the gas-phase addition RuOF4 + H2O → Ru(OH)2F4
functional: PBE0-D3(BJ)//ωB97X-D3(BJ)
remark: not checked against measurements; spin-contaminated
reaction enthalpy ΔHr (298 K): 53.2 kJ mol⁻¹

gas-phase reaction AlH2(NEtMe) → AlH3 + MeN=CHMe
functional: CCSD(T)//PBE0-D3(BJ)
remark: not checked against measurements
ΔrH(298 K): 169.9 kJ mol⁻¹

gas-phase reaction CH3C(O)OH + cyclo[OSiH2OSiH2OSiH2OSiH2] → CH3C(O)OSiH2OSiH2OSiH2OSiH2OH, second reactant: a molecular model of a siloxane ring of four Si; surface modeled: silica
functional: PBE0-D3(BJ)//ωB97X-D3(BJ)
remark: not checked against measurements
reaction enthalpy ΔHr (298 K): -7.6 kJ mol⁻¹

the gas-phase oxidative addition Ru(CH3)Cp(CO) + NH3 → RuH(CH3)(NH2)Cp(CO)
functional: ωB97M-V//ωB97X-D3(BJ)
remark: this method missed its lab check on transition metals' reaction enthalpies; a species has a lower, rearranged form
reaction enthalpy ΔHr (298 K): 20.6 kJ mol⁻¹
Gibbs free energy change for the reaction at 100 °C and 1 bar: 81.4 kJ mol⁻¹
Gibbs free energy change for the reaction at 200 °C and 1 bar: 97.5 kJ mol⁻¹
Gibbs free energy change for the reaction at 300 °C and 1 bar: 113.4 kJ mol⁻¹
Gibbs free energy change for the reaction at 400 °C and 1 bar: 129.1 kJ mol⁻¹

gas-phase reaction CF3CHO → CF2CO + HF
functional: optB88-vdW//PBE0-D3(BJ)
remark: not checked against measurements
heat of reaction, ΔH, at 298 K: 172.4 kJ mol⁻¹

the gas-phase reaction TiF4 + H2 → TiHF3 + HF
functional: PBE0-D3(BJ)
remark: not checked against measurements
ΔrH(298 K): 182.9 kJ mol⁻¹
entropy change of the reaction at 298 K and 1 bar: 36 J/(mol K)

gas-phase reaction Hf(N(CH3)2)4 + cyclo[NHSiH2NHSiH2] → Hf(cyclo[NSiH2NHSiH2])(N(CH3)2)3 + HN(CH3)2, second reactant: a molecular model of a silazane ring of two Si; surface modeled: silicon nitride
functional: ωB97M-V//ωB97X-D3(BJ)
remark: not checked against measurements; a structure keeps a stray imaginary mode
reaction enthalpy ΔHr (298 K): -33.2 kJ mol⁻¹
Gibbs free energy change for the reaction at 100 °C and 1 bar: -36.1 kJ mol⁻¹
Gibbs free energy change for the reaction at 200 °C and 1 bar: -36.7 kJ mol⁻¹
Gibbs free energy change for the reaction at 300 °C and 1 bar: -37.2 kJ mol⁻¹
Gibbs free energy change for the reaction at 400 °C and 1 bar: -37.6 kJ mol⁻¹

gas-phase ligand exchange Si(CH3)3(N(CH3)2) + SiH3N(CH3)2 → Si(CH3)2(N(CH3)2)2 + SiH3CH3
functional: PBE0-D3(BJ)//ωB97X-D3(BJ)
remark: not checked against measurements
reaction enthalpy ΔHr (298 K): -19.7 kJ mol⁻¹